Calculated properties

1. Zr<sub>2</sub>TiSe<sub>3</sub>Te<sub>3</sub> in P3m1, As at the Se position (As<sub>Se</sub>) (site 3 of 3), 1 out of 12: DFT-LDA (remark: doubtful: it includes the strain energy of another functional's geometry) energy of substitution 1.6 eV
2. TeSe<sub>3</sub>O in P1, I at the Se position (I<sub>Se</sub>) (site 4 of 6), 1 out of 18: MACE-MPA-0 (machine-learned potential) energy of substitution -0.5 eV
3. La-Al-Sn compound La<sub>9</sub>AlSn<sub>2</sub> in P4/mmm, Sb at the Sn position (Sb<sub>Sn</sub>), 1 out of 4: MACE-MPA-0 (machine-learned potential) energy of substitution -0.5 eV
4. zinc diarsenide (ZnAs<sub>2</sub>) in P4<sub>3</sub>2<sub>1</sub>2, In at the Zn position (In<sub>Zn</sub>), 1 out of 16: r2SCAN meta-GGA energy of substitution 0.9 eV